formula	space group	functional	result
orthorhombic Fr2CoS2	Ibam, No. 72	r²SCAN+rVV10 shifted to the HSE06 gap	refractive index at long wavelengths 2.04; electronic permittivity 4.16; refractive index at 589 nm 2.12; birefringence at long wavelengths 0.147; birefringence at 589 nm 0.194; Abbe number 14
tetragonal FeNi	I41/amd, No. 141	DFT-r2SCAN	absorption of a small sphere in water (400 to 700 nm) 14 μm²/μm³; absorption of a small sphere in water (700 to 1350 nm) 4.9 μm²/μm³
BaSrFe4O8	Imm2	r²SCAN+U	mean Bader basin volume (Ba) 25.8 Å³; mean Bader basin volume (Sr) 16.8 Å³; mean Bader basin volume (Fe) 9.8 Å³; mean Bader basin volume (O) 16.0 Å³
Nb3Au	Pm-3n	DFT-r2SCAN	colour CIELAB (L*) 84; colour CIELAB (a*) 0.00; colour CIELAB (b*) 0.00; colour CIELAB (C*) 0.00